Zn₃RhLa₃Ge₂ (space group P6̄2m) by PBEsol -> density of states within about 0.4 eV of the Fermi energy 0.426 states/eV per atom
ZnRuTi₂ (space group P4/mmm), neutral vacant Zn site, 32-atom cell, from the pure elements by r²SCAN -> defect formation enthalpy ΔHf 2.00 eV